Computed values

r2SCAN meta-GGA predicts that the (001) surface plane of Mg-Ag compound MgAg2 (space group Immm) (4.4 Å slab) has a density of states N(E) averaged over approximately EF ± 0.2 eV of 0.338 states/eV per atom.
DFT (PBE) gives a slab model of the (110) surface of CoNiSi2 (cobalt nickel silicide) (approximately 9 Å in thickness, {110}-oriented in the parent tetragonal frame, gold in place of the outermost cobalt) a density of states N(E) averaged over approximately EF ± 0.2 eV of 0.281 states/eV per atom.